Computed values

According to hybrid DFT (HSE06), Sc on Nb's site in B-Nb2O5 (C2/c) has a distance between Sc and its nearest neighbor O in the 0 charge state of 1.97 Å, a magnitude of the Sc displacement from its lattice site for defect charge 0 of 0.20 Å, a distance between Sc and its nearest neighbor O in the -1 charge state of 2.02 Å, a magnitude of the Sc displacement from its lattice site for defect charge -1 of 0.19 Å, a distance between Sc and its nearest neighbor O in the -2 charge state of 1.98 Å and a magnitude of the Sc displacement from its lattice site for defect charge -2 of 0.07 Å.
According to HISS, O vacancy in amorphous In–Ga–Zn–O with a cation ratio In:Ga:Zn of 2:1:2 (161-atom supercell, sample 3) (remark: a learned potential made the glass; not checked against measurements) has a (+2/0) charge transition level below the conduction band minimum, between the most stable site of each charge state of -0.03 eV.
According to binary-encounter-Bethe (BEB) theory on Hartree-Fock orbitals with an ωB97M-V threshold, gaseous H2S (name: hydrogen sulfide) (remark: not checked against measurements) has a rate coefficient for ionization by electron impact (Maxwell–Boltzmann distribution, k_BT_e = 2 eV) of 1.3e-16 m³/s, a rate coefficient for ionization by electron impact (Maxwell–Boltzmann distribution, k_BT_e = 3 eV) of 1.1e-15 m³/s, a rate coefficient for ionization by electron impact (Maxwell–Boltzmann distribution, k_BT_e = 5 eV) of 7e-15 m³/s and a rate coefficient for ionization by electron impact (Maxwell–Boltzmann distribution, k_BT_e = 10 eV) of 3.5e-14 m³/s.
According to RPBE//rev-vdW-DF2, SiH3SiHSiH3* on TiSi2(131) (C54 phase, Si/Ti termination, cell with a < b < c) (remark: the same calculation in rev-vdW-DF2 missed its lab check) has a formation energy referenced to gas-phase SiH4 and H2 of -0.99 eV.
According to r²SCAN+rVV10, a shorted capacitor of polar (Pca21) ZrO2 (001) between NiO2-ended LaNiO3(001) electrodes (8 cation planes thick, cubic perovskite LaNiO3 strained to fit the film, abrupt single-domain model, polarization counted from cubic fluorite) (remark: not checked against measurements; the electrode is strained by up to 5.7%; an electrode reconstructed) has an out-of-plane strain at the film center relative to bulk with the same in-plane lattice parameters of -0.1 %.
At the B2GP-PLYP-D3(BJ)//ωB97X-D3(BJ) level, gaseous InMe(AsH3) (name: (arsine)(methyl)indium) (remark: not checked against measurements; more diffuse functions might bind the anion more) shows an adiabatic electron affinity E_ea of 0.10 eV and a negative-ion vertical detachment energy of 0.19 eV.
At the ωB97M(2)//PBE0-D3(BJ) level, the gas-phase reaction SiH2I2 + H2O → SiHI2(OH) + H2 shows a reaction enthalpy at 298 K of -88.4 kJ mol⁻¹.
At the LAK on r²SCAN geometries level, an In atom (bonded to 6 O; 3.88 Å from the defect) at an O vacancy holding one H (charge +1; as H on metal; the missing O was bonded to 2 Ga and 1 Zn; nearest metals Ga at 1.8 Å, Zn at 1.8 Å, Ga at 2.9 Å, Zn at 3.8 Å and Ga at 3.9 Å) in amorphous InGaZnO4 (remark: such values missed their lab check, which had only other elements; a learned potential made the glass) shows a QCC C_Q for In-115 of -226 MHz.
At the r²SCAN ΔSCF on r²SCAN+rVV10 geometries level, an N atom (bonded to N) of intact adsorbed N2 on bare TiN(100) surface (adsorbed at a surface density of 0.86 × 10¹⁴ per cm²) (remark: not checked against measurements) shows a N 1s binding energy shift relative to N bonded to N in gas-phase N2, after adding the work function of the adsorbate-free surface of -7.59 eV, an initial-state part of the N 1s XPS chemical shift relative to nitrogen bonded to one neighboring nitrogen in N2 vapor (work function of the surface before adsorption added) of -0.64 eV and a core-hole screening component of the N 1s XPS shift relative to N-bonded N in gaseous N2 after adding the work function of the surface without the adsorbate of -6.95 eV.
At the harmonic transition-state theory on r²SCAN+rVV10//rev-vdW-DF2 level, H* + NbI5* → HI* + NbI4* on Si-terminated NbSi2(10-12) (remark: the same calculation in rev-vdW-DF2 missed its lab check on barriers; the surface itself rearranges; further bonds break past the saddle) shows a log10 of the backward rate constant in site⁻¹ s⁻¹ at 300 °C and unit coverages of 0.5.
At the r²SCAN+rVV10 level, one triplet O2 molecule in non-crystalline SiO2 with 1 mol of OH per 6 mol of Si (simulation cell Si36O75H6) (site of lowest insertion energy in one supercell, nearest atom of the unperturbed glass 3.2 Å from its center, tightest contact O–O 3.13 Å, thermal motion neglected) (remark: the glass is a bond-switching model; the search can miss sites where the gas takes an electron or reacts) shows a rigid-host harmonic ω_max of the guest of 1630 1/cm, a 2nd highest harmonic frequency of the guest (host atoms fixed) of 90 1/cm, an ω_harm of the guest (3rd highest mode, fixed host) of 70 1/cm, a harmonic wavenumber ν̃ of the 4th highest guest mode in a rigid glass matrix of 60 1/cm, a harmonic wavenumber ν̃ of the 5th highest guest mode in a rigid glass matrix of 40 1/cm and a harmonic wavenumber ν̃ of the 6th highest guest mode in a rigid glass matrix of 30 1/cm.
According to r²SCAN on r²SCAN+rVV10 geometries, a surface Ru atom (bonded to O and 9 Ru, and to 2 C of the adsorbate; 0.9 Å below the adsorbate-free surface's top heavy atom) beside reacted RuCpEt(CO)2 (split into C7H5O2Ru (on Ru) and C2H5 (on Ru)) on Ru(0001), with a quarter layer of O in hcp hollows (2×2) (coverage 0.99 per nm²) (remark: other products may be lower) has a ground-state Bader charge of Ru of 0.39 e and a QTAIM charge of Ru in the presence of the core hole, including the hole's charge of 0.06 e.
At the r²SCAN+rVV10 with spin–orbit coupling level, free-standing GaSe monolayer with an Cl adatom (remark: such values missed their lab check) shows a (1+/0) level relative to the valence band maximum of 1.08 eV, a (1+/0) level's depth below the conduction band minimum of 1.49 eV, a CTL (+1/0) w.r.t. vacuum of -4.97 eV, a (0/1-) level relative to the valence band maximum of 1.37 eV, a (0/1-) level's depth below the conduction band minimum of 1.20 eV and a CTL (0/-1) w.r.t. vacuum of -4.69 eV.
At the r²SCAN+rVV10 level, aniline adsorbed on fluorinated anatase TiO2(101), with 5.2 terminal F and 5.2 bridging F per nm² (undissociated, 0.86 molecules/nm²) (remark: the gap nearly closes, so it's sensitive to the cell and method) shows a shortest N-H···F hydrogen bond length, from adsorbate H to acceptor F of 1.97 Å, a largest change in carbon-nitrogen bond length on adsorption of -0.048 Å and a largest change in C–C bond distance upon adsorption of 0.019 Å.
At the optB88-vdW//rev-vdW-DF2 level, the reaction Rh(C2H4)2(Cp)* → Rh(cyclo[CCHCHCHCH])(C2H4)2* + H* on Al/Rh-terminated RhAl(110) (remark: this method puts whole depositions too far uphill) shows a reaction energy at infinite separation of the adsorbed species of -0.92 eV.
According to DLPNO-CCSD(T)/CBS//B3LYP-D4 plus ωB97M-V/SMD solvation, the aqueous cleavage of the Si-N bond of SiF3-NHSiH3 (a cluster model of silicon nitride) by OH⁻ (3 further explicit waters, etchant at 1 mol/L, associative path) (remark: this method missed its lab check; the change with temperature is unreliable; ωB97M-V's Si-N barriers are far below those from measured etch rates) has a lg(k/s⁻¹) per bond from Eyring theory at 80 °C and c(etchant) = 1 mol/L of 3.0.
At the DFT (r2SCAN) level, the Rh_Zr defect in baddeleyite (ZrO2) (total magnetization (μB): 1 for q = -2, 0 for q = -3) (remark: one charge is never the lowest (negative U); this method missed its lab check) shows a (2-/3-) level relative to the valence band maximum of 3.16 eV and a (2-/3-) level's depth below the conduction band minimum of 1.00 eV.
According to scalar-relativistic r²SCAN, an isolated pair of neutral O and P atoms (lowest electronic state found, spin-unrestricted) has a net unpaired electron count at an internuclear distance of 0.1 Å of 3, a net unpaired electron count at an internuclear distance of 0.125 Å of 3, a net unpaired electron count at an internuclear distance of 0.15 Å of 1, a net unpaired electron count at an internuclear distance of 0.2 Å of 1, a net unpaired electron count at an internuclear distance of 0.25 Å of 1 and a net unpaired electron count at an internuclear distance of 0.3 Å of 1.
According to r²SCAN with spin–orbit coupling, La2Ni2In (P4/mbm) (r2SCAN structure) has an a-axis ρ₀λ figure of merit in the constant-mean-free-path approximation of 18.6 ×10⁻¹⁶ Ω m², a ρλ along the c axis at constant λ of 13.1 ×10⁻¹⁶ Ω m² and a ρλ (constant λ, from direction-averaged σ) of 16.3 ×10⁻¹⁶ Ω m².
According to DFT (r2SCAN), an O atom (bonded to 4 In; 2.66 Å from the defect) (the lower in coupling of 2 such) at an O vacancy holding one H (charge -1; as H on metal; the missing O was bonded to 4 In; nearest metals In at 1.7 Å, In at 1.9 Å, In at 2.2 Å, In at 3.1 Å and In at 3.7 Å) in amorphous multicomponent oxide with In, Ga and Zn cations in a mole ratio of 10:1:1 (remark: such values missed their lab check; a learned potential made the glass; it may ionize in a larger cell; metals trap two of the electrons, and in HSE06 such forms are almost never as stable as charge +1; the sign means little, as η is near 1) has a ¹⁷O quadrupolar coupling constant C_Q of 1.87 MHz and a quadrupolar asymmetry of 0.96.
At the r²SCAN-D4//PBE0-D3(BJ) level, the gas-phase reaction Pd(PF3)3 → Pd(PF3)2 + PF3 (remark: not checked against measurements) shows a ΔH_diss(298 K) of the bond of 109.3 kJ mol⁻¹.
At the HSE06 ΔSCF on r²SCAN+rVV10 geometries level, a Cl atom (bonded to 2 Hf of the surface) of reacted SiMe3Cl (split into C3H9Si (on O) and Cl (on Hf)) on bare monoclinic HfO2(001) (coverage 0.95 per nm²) (remark: not checked against measurements; the surface is metastable, as it has a lower form; other products may be lower) shows a ΔBE(Cl 2p3/2) relative to gas-phase (CH3)3SiCl (Cl bonded to Si) of -0.94 eV.
At the r²SCAN+rVV10 level, Ca-substituted Pbca HfO2 (antipolar orthorhombic), Ca/(all cations) = 3.12%, compensating O vacancy site fraction = 1.56% (Hf31CaO63 SQS supercell, one configuration, matched to the polar phase's (111) plane at +1% biaxial strain, own lowest-energy orientation) shows an ECN(Ca) of 6.1, an average first-shell bond length of Ca of 2.317 Å, an ECN(Hf) of 6.7, an average first-shell bond length of Hf of 2.138 Å, an ECN(O) of 3.4 and an average first-shell bond length of O of 2.139 Å.
According to ωB97M-V/C-PCM//B3LYP-D4, the aqueous cleavage of the Si-Si bond of Si(SiH3)(CH3)(OH)-SiH3 (a cluster model of silicon with carbon) by HF (extra explicit waters: 3, etchant: 1 M, mechanism: associative) (remark: this method missed its lab check) has a Gibbs free energy barrier at 25 °C (largest rise from the reactants or any preceding minimum) of 95.6 kJ mol⁻¹ and a lg(k/s⁻¹) per bond from Eyring theory at 25 °C and c(etchant) = 1 mol/L of -4.0.